Computed values

Crystal, Theory, Work of separation [J/m²], Shortest distance across [Å], Interface dipole [eV]
cubic Li₂Te(111)/trigonal BaMg₂As₂(0001) interface, r2SCAN+rVV10, 1.04, 2.59, -0.875